Computed values

formula & case & method & remark & mixing energy relative to isostructural TaS$_{2}$ and WS$_{2}$ sheets [meV per atom] \\
\hline
TaW$_{3}$S$_{8}$ & two-dimensional structure & SevenNet-l3i5 (machine-learned potential) & doubtful: the cell and its end members may not have kept one structure & 7.949 \\